Simulation summary

At the PET-OMat-S (machine-learned potential) level, TlGeI3 (space group No. 221) shows a bulk modulus B_0 of 21 GPa.
At the DFT (PBEsol) level, wurtzite BP shows a bulk modulus B_0 of 170 GPa. In the lab, BP (F-43m) shows a bulk modulus of 173 GPa.